{"formula": "Al1 Au1 Te2", "sg": "P42/m, No. 84", "xc": "r2SCAN+rVV10", "field gradient Vzz (Au) [×10²¹ V/m²]": -47.9, "field gradient's asymmetry (Au)": 0.15, "quadrupole coupling size (Au) [MHz]": 634, "highest NQR line (Au) [MHz]": 318}
{"formula": "Au2 Ba8 Ni1 Pd1", "sg": "P2/m, No. 10", "xc": "DFT-r2SCAN", "field gradient Vzz (Au) [×10²¹ V/m²]": 8.15, "field gradient's asymmetry (Au)": 0.53, "quadrupole coupling size (Au) [MHz]": 108, "highest NQR line (Au) [MHz]": 56.3}
{"formula": "ordered Rb2AuSb0.5P0.5", "sg": "Amm2, No. 38", "xc": "r2SCAN+rVV10", "field gradient Vzz (Au) [×10²¹ V/m²]": -54.3, "field gradient's asymmetry (Au)": 0.04, "quadrupole coupling size (Au) [MHz]": 718, "highest NQR line (Au) [MHz]": 359}
{"formula": "Ge3 La2 Pt1", "sg": "Fmmm, No. 69", "xc": "DFT-r2SCAN", "field gradient Vzz (Pt) [×10²¹ V/m²]": 17.9, "field gradient's asymmetry (Pt)": 0.01}
{"formula": "Cu1 Fe4 Mn1 O8", "sg": "F-43m, No. 216", "xc": "r2SCAN+U", "field gradient Vzz (Cu) [×10²¹ V/m²]": 22.9, "field gradient's asymmetry (Cu)": 0.00, "quadrupole coupling size (Cu) [MHz]": 122, "highest NQR line (Cu) [MHz]": 60.9, "field gradient Vzz (Mn) [×10²¹ V/m²]": 0.20, "field gradient's asymmetry (Mn)": 0.00}
{"formula": "RbCaHgCl5", "sg": "C2/c", "xc": "r2SCAN+rVV10", "field gradient Vzz (Hg) [×10²¹ V/m²]": -11.3, "field gradient's asymmetry (Hg)": 0.72, "quadrupole coupling size (Hg) [MHz]": 106, "highest NQR line (Hg) [MHz]": 57.3}
{"formula": "Ni5Pt2Zn2", "sg": "P-1", "xc": "DFT-r2SCAN", "field gradient Vzz (Pt) [×10²¹ V/m²]": 3.93, "field gradient's asymmetry (Pt)": 0.67}
{"formula": "Al1 Au1 Ga1", "sg": "P42/mmc, No. 131", "xc": "DFT-r2SCAN", "field gradient Vzz (Au) [×10²¹ V/m²]": -3.76, "field gradient's asymmetry (Au)": 0.77, "quadrupole coupling size (Au) [MHz]": 49.7, "highest NQR line (Au) [MHz]": 27.2}
{"formula": "Gd4OsBr4", "sg": "C2/c", "xc": "r2SCAN+rVV10", "field gradient Vzz (Os) [×10²¹ V/m²]": 13.5, "field gradient's asymmetry (Os)": 0.12, "quadrupole coupling size (Os) [MHz]": 281, "highest NQR line (Os) [MHz]": 141}
{"formula": "F1 Hg1", "sg": "I4/mmm, No. 139", "xc": "r2SCAN+rVV10", "field gradient Vzz (Hg) [×10²¹ V/m²]": -44.2, "field gradient's asymmetry (Hg)": 0.00, "quadrupole coupling size (Hg) [MHz]": 413, "highest NQR line (Hg) [MHz]": 207}
{"formula": "Au1 Ru1 Ta2", "sg": "I4/mmm, No. 139", "xc": "DFT-r2SCAN", "field gradient Vzz (Ta) [×10²¹ V/m²]": 5.11, "quadrupole coupling size (Ta) [MHz]": 392, "highest NQR line (Ta) [MHz]": 84.0}
{"formula": "Au1 Hf2 Ni3", "sg": "P4mm, No. 99", "xc": "DFT-r2SCAN", "field gradient Vzz (Au) [×10²¹ V/m²]": -19.8, "field gradient's asymmetry (Au)": 0.00, "quadrupole coupling size (Au) [MHz]": 262, "highest NQR line (Au) [MHz]": 131}
{"formula": "Al1 Ir1 Zr1", "sg": "Pnma, No. 62", "xc": "DFT-r2SCAN", "field gradient Vzz (Ir) [×10²¹ V/m²]": 27.9, "field gradient's asymmetry (Ir)": 0.78}
{"formula": "TaV2Ir", "sg": "P42/mmc", "xc": "DFT-r2SCAN", "field gradient Vzz (Ir) [×10²¹ V/m²]": -8.80, "field gradient's asymmetry (Ir)": 0.30, "quadrupole coupling size (Ir) [MHz]": 174, "highest NQR line (Ir) [MHz]": 88.1}
{"formula": "Ba1 Ge2 Ir3", "sg": "P6/mmm, No. 191", "xc": "DFT-r2SCAN", "field gradient Vzz (Ir) [×10²¹ V/m²]": 5.82, "field gradient's asymmetry (Ir)": 0.32}
{"formula": "La3 Pd1 Pt2", "sg": "R-3c, No. 167", "xc": "DFT-r2SCAN", "field gradient Vzz (Pt) [×10²¹ V/m²]": -32.7, "field gradient's asymmetry (Pt)": 0.00}
{"formula": "Au1 Cu6 Ni1", "sg": "P4/mmm, No. 123", "xc": "DFT-r2SCAN", "field gradient Vzz (Au) [×10²¹ V/m²]": -1.64, "field gradient's asymmetry (Au)": 0.00}
{"formula": "Al1 Au1 Cu1", "sg": "C2/m, No. 12", "xc": "DFT-r2SCAN", "field gradient Vzz (Au) [×10²¹ V/m²]": 13.6, "field gradient's asymmetry (Au)": 0.62}
{"formula": "Au1 Cu1 Ga2 S4", "sg": "I-4, No. 82", "xc": "DFT-r2SCAN", "field gradient Vzz (Au) [×10²¹ V/m²]": 3.40, "field gradient's asymmetry (Au)": 0.00}
{"formula": "Ag2 Ge1 Hg1 S4", "sg": "I-42m, No. 121", "xc": "DFT-r2SCAN", "field gradient Vzz (Ge) [×10²¹ V/m²]": -0.43, "quadrupole coupling size (Ge) [MHz]": 2.06, "highest NQR line (Ge) [MHz]": 0.343}
{"formula": "Ba1 Pd1 Pt2 Si2", "sg": "P-3m1, No. 164", "xc": "DFT-r2SCAN", "field gradient Vzz (Pt) [×10²¹ V/m²]": 6.28, "field gradient's asymmetry (Pt)": 0.00}
{"formula": "Au6 Ba2 Si1 Zn1", "sg": "Fm-3m, No. 225", "xc": "DFT-r2SCAN", "field gradient Vzz (Au) [×10²¹ V/m²]": -31.5, "field gradient's asymmetry (Au)": 0.00, "quadrupole coupling size (Au) [MHz]": 417, "highest NQR line (Au) [MHz]": 208}
{"formula": "As1 Ir1 Mn1 O6", "sg": "P-31c, No. 163", "xc": "r2SCAN+U", "field gradient Vzz (Ir) [×10²¹ V/m²]": 1.00, "field gradient's asymmetry (Ir)": 0.00}
{"formula": "As1 Au1 La1 O1", "sg": "P4/nmm, No. 129", "xc": "DFT-r2SCAN", "field gradient Vzz (Au) [×10²¹ V/m²]": 2.25, "field gradient's asymmetry (Au)": 0.00}